First-principles data

With DFT-r2SCAN, we obtain for TaNb2Ru5 (Pbam) an elastic constant (C11) of 448 GPa, an elastic constant (C12) of 173 GPa, an elastic constant (C13) of 199 GPa, an elastic constant (C22) of 429 GPa, an elastic constant (C23) of 191 GPa and an elastic constant (C33) of 383 GPa.
Calculations on Y3MgIn2 (Cmmm, #65) with DFT-r2SCAN yield an elastic constant (C44) of 53.2 GPa, an elastic constant (C55) of 55.6 GPa and an elastic constant (C66) of 16.4 GPa.
With r²SCAN+rVV10, we obtain for PdTe2 (Cmce) (remark: elastically unstable) an elastic constant (C11) of 104 GPa, an elastic constant (C12) of 52.6 GPa, an elastic constant (C13) of 32.9 GPa, an elastic constant (C22) of 98.0 GPa, an elastic constant (C23) of 34.3 GPa and an elastic constant (C33) of 57.8 GPa.
Calculations on GaAlO3 (R32, #155) with DFT-r2SCAN yield an elastic constant (C11) of 451 GPa, an elastic constant (C12) of 179 GPa, an elastic constant (C13) of 131 GPa, an elastic constant (C33) of 433 GPa, an elastic constant (C44) of 113 GPa and an elastic constant (C14) of 21.5 GPa.
With DFT-r2SCAN, we obtain for Sc2Ir5B4 (Fmmm, #69) an elastic constant (C44) of 89.5 GPa, an elastic constant (C55) of 94.8 GPa and an elastic constant (C66) of 110 GPa.
With DFT-r2SCAN, we obtain for Ba12RhAu6 (R-3) an elastic constant (C11) of 29.8 GPa, an elastic constant (C12) of 15.2 GPa, an elastic constant (C13) of 16.3 GPa, an elastic constant (C33) of 30.1 GPa, an elastic constant (C44) of 10.5 GPa and an elastic constant (C14) of -1.3 GPa.
Calculations on Cs2RbCo(CN)6 (P21/c, #14) with DFT-r2SCAN yield an elastic constant (C44) of 5.1 GPa, an elastic constant (C55) of 3.4 GPa, an elastic constant (C66) of 7.2 GPa, an elastic constant (C15) of 0.3 GPa, an elastic constant (C25) of -0.5 GPa and an elastic constant (C35) of 2.2 GPa.
With r²SCAN+rVV10, we obtain for La4Bi3Se (P2/c) an elastic constant (C44) of 48.4 GPa, an elastic constant (C55) of 48.7 GPa, an elastic constant (C66) of 34.3 GPa, an elastic constant (C15) of -20.8 GPa, an elastic constant (C25) of 20.1 GPa and an elastic constant (C35) of 0.1 GPa.
With DFT-r2SCAN, we obtain for RbH2PO2 (Pnma, #62) an elastic constant (C11) of 21.1 GPa, an elastic constant (C12) of 16.2 GPa, an elastic constant (C13) of 7.6 GPa, an elastic constant (C22) of 43.9 GPa, an elastic constant (C23) of 10.4 GPa and an elastic constant (C33) of 20.2 GPa.
With DFT-r2SCAN, we obtain for Mg3Pt2Si4 (C2/m, #12) an elastic constant (C11) of 183 GPa, an elastic constant (C12) of 69.0 GPa, an elastic constant (C13) of 91.8 GPa, an elastic constant (C22) of 198 GPa, an elastic constant (C23) of 88.1 GPa and an elastic constant (C33) of 122 GPa.
Calculations on La2Mg6Ag (C2/m, #12) with DFT-r2SCAN yield an elastic constant (C44) of 17.4 GPa, an elastic constant (C55) of 22.6 GPa, an elastic constant (C66) of 26.4 GPa, an elastic constant (C15) of -9.3 GPa, an elastic constant (C25) of 10.6 GPa and an elastic constant (C35) of -0.9 GPa.
Calculations on Pd8SiAs2 (C2/m, #12) with DFT-r2SCAN yield an elastic constant (C44) of 40.7 GPa, an elastic constant (C55) of 20.3 GPa, an elastic constant (C66) of 28.7 GPa, an elastic constant (C15) of -14.2 GPa, an elastic constant (C25) of 5.2 GPa and an elastic constant (C35) of 15.4 GPa.
With DFT-r2SCAN, we obtain for La2Cu2O5 (C2/c, #15) an elastic constant (C44) of 60.8 GPa, an elastic constant (C55) of 56.7 GPa, an elastic constant (C66) of 54.0 GPa, an elastic constant (C15) of 5.8 GPa, an elastic constant (C25) of -1.0 GPa and an elastic constant (C35) of -6.9 GPa.
Calculations on YBiCr2O6 (R3, #146) with r²SCAN+U yield an elastic constant (C11) of 319 GPa, an elastic constant (C12) of 151 GPa, an elastic constant (C13) of 97.4 GPa, an elastic constant (C33) of 173 GPa, an elastic constant (C44) of 99.0 GPa and an elastic constant (C14) of -13.6 GPa.
With DFT-r2SCAN, we obtain for NbRu6Al5 (Immm, #71) an elastic constant (C44) of 123 GPa, an elastic constant (C55) of 109 GPa and an elastic constant (C66) of 120 GPa.
With DFT-r2SCAN, we obtain for Li15Si4 (I-43d) an elastic constant (C11) of 48.1 GPa, an elastic constant (C12) of 21.4 GPa and an elastic constant (C44) of 29.3 GPa.
Calculations on kesterite Ag2ZnGeS4 (I-4, #82) with DFT-r2SCAN yield an elastic constant (C11) of 86.1 GPa, an elastic constant (C12) of 58.9 GPa, an elastic constant (C13) of 57.1 GPa, an elastic constant (C33) of 75.3 GPa, an elastic constant (C44) of 21.8 GPa and an elastic constant (C66) of 30.4 GPa.
With DFT-r2SCAN, we obtain for ScGe (Pnma, #62) an elastic constant (C44) of 56.6 GPa, an elastic constant (C55) of 64.7 GPa and an elastic constant (C66) of 95.0 GPa.
With DFT-r2SCAN, we obtain for CaYSn2 (Amm2, #38) an elastic constant (C11) of 103 GPa, an elastic constant (C12) of 44.1 GPa, an elastic constant (C13) of 22.5 GPa, an elastic constant (C22) of 99.9 GPa, an elastic constant (C23) of 23.9 GPa and an elastic constant (C33) of 116 GPa.
With DFT-r2SCAN, we obtain for Ba5Mo2N7 (P-1, #2) an elastic constant (C45) of 0.8 GPa, an elastic constant (C46) of -1.9 GPa and an elastic constant (C56) of 3.4 GPa.
With DFT-r2SCAN, we obtain for VCuZn (Cmme, #67) an elastic constant (C11) of 164 GPa, an elastic constant (C12) of 149 GPa, an elastic constant (C13) of 122 GPa, an elastic constant (C22) of 223 GPa, an elastic constant (C23) of 67.6 GPa and an elastic constant (C33) of 235 GPa.
With r²SCAN+U, we obtain for Sr2NiPdO5 (Cmc21) an elastic constant (C11) of 226 GPa, an elastic constant (C12) of 39.6 GPa, an elastic constant (C13) of 54.3 GPa, an elastic constant (C22) of 117 GPa, an elastic constant (C23) of 66.1 GPa and an elastic constant (C33) of 121 GPa.
With DFT-r2SCAN, we obtain for Pt2Mo-type MoNi2 an elastic constant (C44) of 159 GPa, an elastic constant (C55) of 54.7 GPa and an elastic constant (C66) of 146 GPa.
Calculations on Mg2ZnSi2 (P-1, #2) with DFT-r2SCAN yield an elastic constant (C45) of -7.2 GPa, an elastic constant (C46) of 4.5 GPa and an elastic constant (C56) of -11.9 GPa.